PbFCl-type EuIF; r2SCAN+rVV10; CBM effective mass: 0.68 m0
Ca(IO3)2·H2O (P21/c); r2SCAN; CBM effective mass: 4.10 m0
ordered CdSn<sub>0.5</sub>Si<sub>0.5</sub>As<sub>2</sub> (I-4); r2SCAN+rVV10; CBM effective mass: 0.06 m0
C4H5N3O4S (P21/c); r2SCAN+rVV10; CBM effective mass: 4.70 m0